Calculated properties

formula & space group & case & theory & remark & result & lab value \\
\hline
cubic Cd3Al2Ge3O12 & Ia-3d, cubic & - & r²SCAN+rVV10 & - & density 6.08 g/cm^3; decomposition energy ΔEd (compound minus competing phases) -39 meV atom⁻¹; cohesive energy Ec 5.05 eV/atom & density = 5.97 g/cm³ (garnet, powder, buoyancy in n-octane) \\
monoclinic Sr23BeHf4O32 & Cm, monoclinic & - & GGA-PBEsol & - & density 5.32 g/cm^3; decomposition energy ΔEd (compound minus competing phases) 47 meV atom⁻¹ & - \\
orthorhombic Sc2AuAl3 & Pmm2, orthorhombic & - & r²SCAN+rVV10 & - & elongation of the Wulff shape 1.02; flatness of the Wulff construction 1.19; largest {hkl} Wulff area fraction 40 %; surface energy weighted by Wulff facet area fractions 1.585 J m⁻²; E_form (5 nm NP) -0.402 eV/atom; particle sphericity from the Wulff construction 0.95 & - \\
tetragonal Ca3YPd4 & P4/mmm, tetragonal & - & r²SCAN & - & rigidity modulus 28 GPa; elastic modulus (E) 74 GPa & - \\
CsDyS2 & P63/mmc & - & r²SCAN+rVV10 & - & bulk modulus B 48 GPa & - \\
monoclinic Pt3Cu7 & C2/m, monoclinic & - & r²SCAN & - & atomic volume 13 Å³ per atom & - \\
hexagonal Zr4GaC2 & P6_3/mmc, hexagonal & (10-10)-oriented surface & r²SCAN & - & surface energy γ 1.9 J m⁻² & - \\
orthorhombic TiTa3B4 & Pmm2, orthorhombic & (001)-oriented surface & PET-MAD, on structures that it relaxed and DFT didn't & on the Ti side of (001), O nearest to Ti, H to B & activation energy for H2O* dissociation (ML potential energies and geometries) 0.20 eV; H2O dissociation TS energy from a machine-learning potential on structures it optimized -0.75 eV & - \\